Calculated properties

[transition-state theory on r2SCAN+rVV10] Cu2O(100) with 5.6 bridging OH per nm² (a model of copper's native oxide), reaction O-H* + Ru(EtCp)2 → O-Ru(EtCp)* + EtCpH (Ru(EtCp)2 = bis(ethylcyclopentadienyl)ruthenium), 1.43 nm² cell, gas at 10 Pa (remark: this method missed its lab check on sticking probabilities; with estimated vibrations): log10 of net reaction events per site per second at 150 °C, disregarding competing reactions = -15.1, log10 of net reaction events per site per second at 250 °C, disregarding competing reactions = -12.0, log10 of net reaction events per site per second at 350 °C, disregarding competing reactions = -9.8, log10 of net reaction events per site per second at 450 °C, disregarding competing reactions = -8.3
[r2SCAN+rVV10//rev-vdW-DF2] NH adsorbed on Ru(10-15), surface cell area 1.35 nm² (remark: at best metastable in rev-vdW-DF2): integral formation energy per adsorbate at 15.5 nm⁻², NH3(g)/H2(g) references = 0.19 eV
[HSE06-D3//r2SCAN+rVV10] CH3 adsorbed on Si0.5Ge0.5(100)-(2×1), with one H on each dimer atom, coverage 0.82 per nm², intact (remark: not checked against measurements; one random arrangement of the alloy; at best metastable, as a reacted form is lower in r2SCAN+rVV10; a bond of the surface opens): adsorbate binding energy E_b (more negative = stronger binding) = -1.35 eV
[HSE06 (partly with r2SCAN force constants) + T-matrix] zincblende GaAs (F-43m), Fe_{i} center, charge q = 0, 2S = 2 (remark: not checked against measurements; leaves out scattering by the defect's spin or reorientation): ν_res for phonon scattering = 3.6 THz
[ωB97M-V//ωB97X-D3(BJ)] dissociation of gaseous Mo(CO)4(OH2) into Mo(CO)3(OH2) and CO (remark: not checked against measurements): ΔE_diss(0 K) = 1.43 eV
[r2SCAN-D4//ωB97X-D3(BJ)] the gas-phase dissociative ionization e⁻ + CHF2I → CHF2 + I⁺ + 2 e⁻: thermochemical threshold at 0 K = 12.53 eV
[RPBE] single Ru adatom on the Co_0.75Zn_0.25 top layer of Co(0001) (remark: not checked against measurements; the added element's arrangement is assumed): adatom migration barrier for hopping in the most favorable direction = 0.850 eV, energy barrier for the exchange mechanism with a surface atom = 1.354 eV
[r²SCAN] amorphous form of In2O3, O atom (bonded to 3 In; 2.60 Å from the defect) at an O vacancy holding two H (charge 0; as two H on metals; the missing O was bonded to 4 In; nearest metals In at 2.0 Å, In at 2.1 Å, In at 2.9 Å, In at 3.2 Å and In at 3.6 Å) (remark: such values missed their lab check; a learned potential made the glass; the structure isn't a minimum in HSE06): ¹⁷O quadrupolar coupling constant C_Q = 5.23 MHz, electric field gradient asymmetry parameter = 0.63
[ωB97X-D3(BJ)] the reactant complex of the gas-phase reaction HfCpCl3 + Si(NH2)4 → Hf(NHSi(NH2)3)CpCl2 + HCl, singlet; second reactant: a molecular model of an amino group; surface modeled: silicon nitride: relative entropy at 298 K and 1 bar (vs. separated reactants) = -204.8 J/(mol K), r(Hf–N) for the extra bond linking the two reactants = 2.37 Å, Hf-N MBO (additional reactant–reactant bond) = 0.48, sum of Hirshfeld charges on the atoms of the first reactant = -0.35 e
[r²SCAN] amorphous In-Ga oxide (In:Ga = 1:5), O atom (bonded to 3 Ga; 2.46 Å from the defect) at an O vacancy (charge +2; the missing O was bonded to 3 Ga; nearest metals Ga at 1.7 Å, Ga at 2.1 Å, Ga at 2.2 Å, Ga at 2.4 Å and Ga at 3.2 Å) (remark: not checked against measurements; a learned potential made the glass; without the cell's charged background, about 0.2 eV higher per unit of positive charge; with the core hole its sign may differ): initial-state contribution to the O 1s binding energy shift from the average over O atoms in the defect-free film = -0.10 eV, initial-state O 1s core-level shift (CLS) from the same atom's binding energy in the pristine structure = 0.04 eV
[rev-vdW-DF2] CH2CH2CH2CH2CH2CH2CH2CH2 ring adsorbed on Ir(111) (remark: this method missed its lab check): adsorption energy ΔE_ads (exothermic negative) = -0.82 eV, E_f (vs. CH4(g), H2(g)) = 4.65 eV
[r²SCAN] Cu (Fm-3m), Mg-S complex formed by replacing two Cu atoms with one Mg and one S, 108-atom host supercell: Mg–S separation in the most stable configuration found = 2.63 Å
[r2SCAN+rVV10] Ge(111) whose top-layer Ge atoms each carry one Br, etch step (*Ge)2GeBr2 + HBr(g) → (*Ge)GeBr3 + *GeH (HBr breaking the Ge-Ge back bond; once the site has reacted with 1 Br2), 1.25 nm² surface cell (remark: not checked against measurements; an adsorbed atom starts beneath the surface; includes the strain of a crowded layer; other bonds change too): E(product) − E(separated reactants) = -1.76 eV
[LAK + Landauer transport] F solute at a symmetric Σ11 (113)/[1-10] tilt boundary in BCC Mo, interstitial solute, 1.01×10¹⁴ atoms/cm² (remark: the same calculation in r2SCAN missed its lab check on pure metals' clean boundaries; may not be converged): Δγ_GB (specific resistance change from the clean GB) = 0.067 fΩ m², resistance-area product = 0.977 fΩ m², ⟨R⟩, average electron reflection probability = 53.5 %, area-normalised Landauer conductance, G/A = 0.5470 ×10¹⁵ S/m²
[r²SCAN] reduced-density amorphous InGaZnO4 (ρ = 4.75 g cm⁻³), O atom (bonded to 2 In, 1 Ga and 1 Zn; 3.10 Å from the defect) at an O vacancy (charge 0; the missing O was bonded to 2 In and 1 Zn; nearest metals Zn at 1.6 Å, In at 1.9 Å, In at 2.5 Å, Ga at 3.0 Å and Ga at 3.5 Å) (remark: not checked against measurements; a learned potential made the glass; with the core hole its sign may differ): initial-state contribution to the O 1s binding energy shift from the average over O atoms in the defect-free film = 0.44 eV, initial-state O 1s core-level shift (CLS) from the same atom's binding energy in the pristine structure = 0.17 eV
[ωB97M-V//ωB97X-D3(BJ)] dissociation of IrClBr⁻ into IrBr⁻ and Cl in the gas phase (remark: not checked against measurements; a ground state's spin is unsure): fragmentation energy at 0 K = 5.15 eV